Computed values

Crystal; Symmetry; Functional; Remark; Result
C13H16N4O2; P-1; r²SCAN+rVV10; -; "electron density-of-states effective mass 3.6 m₀; conduction-band effective DOS at room temperature 1.7e+20 cm⁻³; energy separation between the two lowest conduction bands 0.00 eV; effective hole mass 38 m₀; effective hole mass for density of states calculations 13 m₀; effective DOS N_v (T = 300 K) 1.2e+21 cm⁻³"
MnRhRuZr; F-43m; DFT-r2SCAN; -; "reflectance (λ = 450 nm) 55 %; reflectance (λ = 550 nm) 52 %; reflectance (λ = 633 nm) 57 %; reflectance (λ = 650 nm) 57 %"
MnNiRuSi; F-43m; DFT-r2SCAN; -; "J_s 1.18 T; spin polarization at the Fermi level 57 %"
rhombohedral FNdO; -; DFT-HSE06; 4f levels left out; calculated minimum direct band gap 6.03 eV
Ba3Te4O11; P-1; DFT-r2SCAN; -; bulk modulus B 33 GPa
C6H4N2O; P21/c; r²SCAN+rVV10; -; ΔE_f 0.07 eV/atom
AcInSe3; C2/m; r²SCAN+rVV10; -; "mean In Bader volume 20.3 Å^3; mean Ac Bader volume 25.9 Å^3; mean Se Bader volume 34.1 Å^3"
BrO3RbU; P21/m; DFT-r2SCAN; -; r2SCAN gap without SOC 2.11 eV